Simulation summary

Calculations on Al₃Cu₃S₂Se₄ (space group Cm) with DFT (PBEsol) yield an atomic volume of 20.3 Å^3/atom.
With DFT (PBEsol), we obtain for Cd₃Lu₂Y (space group P3̄m1) an atomic volume of 24.1 Å^3/atom.